Calculated properties

## tetragonal BeCd2ZnTe4 (I-4, tetragonal)
PBEsol results
C13: 38.36 GPa
C33: 63.23 GPa
C44: 27.80 GPa
ν_H: 0.308
polycrystalline longitudinal sound velocity: 3.617 km/s
transverse acoustic velocity v_T in polycrystalline form: 1.906 km/s

## trigonal K2AgIrH6 (P-3m1, trigonal)
LDA+SOC results
C13: 1.05 GPa
C33: 166.4 GPa
C44: 3.19 GPa
ν_H: 0.298

## tetragonal Ba2ZnO2ClBr (I4mm, tetragonal)
PBEsol results
C13: 24.94 GPa
C33: 42.88 GPa
C44: 19.36 GPa
ν_H: 0.275
polycrystalline longitudinal sound velocity: 3.747 km/s
transverse acoustic velocity v_T in polycrystalline form: 2.089 km/s

## LaRhH6 (R-3m)
PBEsol results
C13: 39.75 GPa
C33: 107.7 GPa
C44: 43.70 GPa
ν_H: 0.228
polycrystalline longitudinal sound velocity: 4.808 km/s
transverse acoustic velocity v_T in polycrystalline form: 2.853 km/s

## tetragonal TiCu2Sb (P4/mmm, tetragonal)
HISS results
C13: 75.72 GPa
C33: 183.1 GPa
C44: 66.65 GPa
ν_H: 0.283
polycrystalline longitudinal sound velocity: 5.131 km/s
transverse acoustic velocity v_T in polycrystalline form: 2.822 km/s

## rhombohedral CaZnAl2 (R-3m, rhombohedral)
HSE06 results
C13: 26.42 GPa
C33: 58.64 GPa
C44: 29.71 GPa
ν_H: 0.224
polycrystalline longitudinal sound velocity: 5.481 km/s
transverse acoustic velocity v_T in polycrystalline form: 3.268 km/s

## tetragonal ScZr2Al (I4/mmm, tetragonal)
PBEsol results
C13: 65.72 GPa
C33: 122.3 GPa
C44: 63.70 GPa
directionally averaged bare plasma frequency: 4.275 eV
intraband plasma frequency ω_p (E ∥ ab): 4.657 eV
unscreened plasma frequency along c: 3.384 eV

## tetragonal MoFe2GaN (P4/mmm, tetragonal)
PBEsol results
C13: 101.3 GPa
C33: 541.6 GPa
C44: 95.34 GPa
maximum site-projected spin moment: 1.789 μB
ν_H: 0.274
polycrystalline longitudinal sound velocity: 6.768 km/s

## tetragonal LiLa2AuO2Se2 (P-4m2, tetragonal)
PBEsol results
C13: 52.29 GPa
C33: 88.39 GPa
C44: 27.85 GPa
ν_H: 0.302
polycrystalline longitudinal sound velocity: 4.011 km/s
transverse acoustic velocity v_T in polycrystalline form: 2.136 km/s

## CaHgCl2 (R-3m)
LDA results
remark: doubtful: it relaxed to a cell whose proportions differ from the given one's by over 8%
C13: 11.74 GPa
C33: 22.68 GPa
C44: 5.31 GPa
ν_H: 0.311
polycrystalline longitudinal sound velocity: 2.458 km/s
transverse acoustic velocity v_T in polycrystalline form: 1.288 km/s

## trigonal Pt7Ni2 (P-31m, trigonal)
PBEsol results
C13: 192.9 GPa
C33: 407.6 GPa
C44: 78.45 GPa
maximum site-projected spin moment: 0.873 μB
ν_H: 0.348
polycrystalline longitudinal sound velocity: 4.505 km/s

## rhombohedral Ca2LaTaSe6 (R-3, rhombohedral)
GAM results
C13: 32.37 GPa
C33: 69.54 GPa
C44: 25.79 GPa
ν_H: 0.286
polycrystalline longitudinal sound velocity: 3.948 km/s
transverse acoustic velocity v_T in polycrystalline form: 2.161 km/s

## HfZr3Br8 (R3m)
rVV10 results
C13: 14.20 GPa
C33: 43.57 GPa
C44: 8.55 GPa
ν_H: 0.260

## hexagonal CsTlY2Se4 (P-6m2, hexagonal)
PBEsol results
C13: 26.57 GPa
C33: 78.06 GPa
C44: 24.59 GPa
ν_H: 0.263
polycrystalline longitudinal sound velocity: 3.519 km/s
transverse acoustic velocity v_T in polycrystalline form: 1.995 km/s

## Ba2Mg2Bi2O (P63/mmc)
PBEsol results
C13: 23.03 GPa
C33: 60.59 GPa
C44: 32.06 GPa
ν_H: 0.248
polycrystalline longitudinal sound velocity: 3.418 km/s
transverse acoustic velocity v_T in polycrystalline form: 1.980 km/s

## rhombohedral Os4Si3Ge (R3, rhombohedral)
HSE06 results
C13: 126.9 GPa
C33: 455.4 GPa
C44: 89.42 GPa
ν_H: 0.314
polycrystalline longitudinal sound velocity: 5.169 km/s
transverse acoustic velocity v_T in polycrystalline form: 2.691 km/s